First-principles data

| Formula | Space group | System | Functional | Energy quantum of the softest of the three localised argon vibrations with the host held fixed [meV] | Ar LVM energy (middle of 3 modes, fixed host) [meV] | Vibrational quantum hν of Ar in a rigid host (stiffest of three modes) [meV] |
|---|---|---|---|---|---|---|
| IrO2 | P42/mnm | Ar trapped at a vacancy of Ir, Ar next to 6 O | DFT-r2SCAN | 23 | 35 | 42 |